{"formula": "N1 Ti1 V1", "sg": "P3m1", "xc": "DFT-HSE06", "electronic DOS in a window of about ±0.2 eV centered on the Fermi energy [states/eV per atom]": 0.258, "⟨vF⟩ [10⁵ m/s]": 3.161}
{"formula": "Cu1 Ge2 Mg2 Ni1", "sg": "Ibam", "case": "(010) slab, film 12.3 angstroms in thickness", "xc": "OFR2", "work function Φ [eV]": 3.7}
{"formula": "Mo2 S8 V1 Zr1", "sg": "Pmm2", "case": "S-site As (next to 2 Mo and 1 V), 1 of 16 replaced", "xc": "MS-B86bl", "electronic DOS in a window of about ±0.4 eV centered on the Fermi energy [states/eV per atom]": 0.550}
{"formula": "Co1 Ni5 S8", "sg": "I-4m2", "xc": "DFT-PBEsol", "electronic DOS in a window of about ±0.4 eV centered on the Fermi energy [states/eV per atom]": 0.575}